Simulation summary

L12 TiIr3 by DFT-LDA => density of states N(E) averaged over approximately EF ± 0.2 eV 0.650 states/eV per atom, Fermi-surface average of vF 5.073 10⁵ m/s
PbCd3S4 [Cm], (100)-plane biaxial strain: +3%, cell clamped out of plane by HSE06 hybrid DFT => lowest q = 0 optical phonon frequency ν_opt (minus sign if imaginary) 32.67 cm^-1